DFT results

| formula | system | functional | remark | result |
|---|---|---|---|---|
| amorphous ZrO₂ with one added Rh atom | in charge state +1, mean value across supercells | r²SCAN | a learned potential made the glass; an electronic state is unsure | Bader charge of Rh at the migration saddle point 0.53 e; M_tot (migration transition state) 0.0 μB; nearest-neighbor distance of Rh at the transition state of migration 1.97 angstrom; strain energy of the glass at the transition state of migration 2.19 eV |
| adsorbate-free Rh(111) | surface Rh atom (bonded to 9 Rh, and to C and Cr of the adsorbate; level with the adsorbate-free surface's top heavy atom; one of 3 alike) beside reacted Cr(CO)6 (split into C4CrO4 (on Rh) and 2 × CO (on Rh)), surface coverage 1.01 nm⁻² | r2SCAN on r2SCAN+rVV10 geometries | other products may be lower | Bader effective charge of rhodium in the ground state -0.07 e; Bader atomic charge q(Rh) in the core-hole final state, hole charge counted -0.18 e; initial-state ΔBE(Rh 3d5/2) range across like atoms (max − min) 0.22 eV |